First-principles data

Q: What does DD-PBE0 on HSE06 geometries give for a Ti-for-Hf substitution adjacent to a S-for-O substitution (Ti(Hf)–S(O)) in m-HfO2 (S = 1/2 center of charge +1 and roughly C1 symmetry, on the O site coordinated by 3 Hf at 2.08 Å on average) (remark: this charge is never the stable one)?
A: The sum of Hf atomic spin populations is 0.03 electrons, the sum of O atomic spin populations is 0.46 electrons, the sum of S atomic spin populations is 0.50 electrons and the sum of Ti atomic spin populations is 0.01 electrons.

Task: estimate the r2SCAN on HSE06 geometries result for a Sc-for-Hf substitution adjacent to a Sc-for-Hf substitution (Sc(Hf)–Sc(Hf)) in ordered Hf0.5Zr0.5O2 (Pc) (polar orthorhombic phase, alternating Hf/Zr (001) layers, charge state -1, S = 1/2, approximately C1 symmetry) (remark: this charge is never the stable one).
Answer: sum of Hf atomic spin populations 0.00 electrons, sum of O atomic spin populations 1.04 electrons, sum of Sc atomic spin populations -0.02 electrons and sum of Zr atomic spin populations -0.02 electrons